Simulation summary

Calculations on RuCuTi2 (space group P4/mmm) with PET-OMat-S (machine-learned potential) yield a min. optical phonon freq. at Γ (imag. as negative) of 142.2 cm^-1.
With r²SCAN, we obtain for a two-dimensional (2D) nanosheet of HfMoS$_{4}$ (remark: doubtful: it includes the strain energy of another functional's geometry) a ΔE$_{f}$ of -1.15 eV/atom.
Calculations on ordered In0.25Ga0.25Al0.5N (space group Pm) with PBEsol yield a m$_{e}$* of 0.20 m0.
Calculations on NbVN2 (space group P3m1) with PET-OMAD-S (machine-learned potential) yield an atomic volume of 11.6 Å³ per atom.
With MACE-MPA-0 (machine-learned potential), we obtain for WTiSi$_{2}$ (space group P-6m2, no. 187) a bulk modulus B$_{0}$ of 137 GPa.
With rev-vdW-DF2, we obtain for Pb$_{2}$Si$_{3}$C$_{4}$Ge (space group R3m, no. 160) an atomic volume of 15.5 Å³ per atom.
Calculations on MgZnO$_{2}$ (space group C2, no. 5) (+0.75% uniaxial deformation along [010]) with PBEsol yield an atomic volume of 11.9 Å³ per atom.
Calculations on TaWMo2Se8 (space group P3m1) with rev-vdW-DF2 yield a cell parameter a of 3.341 Å, a c-axis lattice parameter of 25.96 Å, a mass density of 7.867 g/cm³ and a ⟨d$_{NN}$⟩ of 2.558 Å.
With LDA, we obtain for PbGeO2 (space group Cm) an atomic volume of 16.1 Å³ per atom.
With LDA, we obtain for WMoSi$_{4}$ (space group Cmmm, no. 65) (+3% (100) biaxial strain) a min. optical phonon freq. at Γ (imag. as negative) of 164.3 cm^-1.
With PBE+D3(BJ), we obtain for Mg2Cl3Br (space group P3m1) a bulk modulus B$_{0}$ of 22 GPa.
Calculations on Zr2CSi (space group Pmmn) (at 4.5 GPa) with r²SCAN yield a cell parameter a of 3.301 Å, a lattice parameter b of 5.109 Å, a c-axis lattice parameter of 7.503 Å, a mass density of 5.840 g/cm³, a ⟨d$_{NN}$⟩ of 2.365 Å and a smallest first-neighbour distance of carbon of 2.286 Å.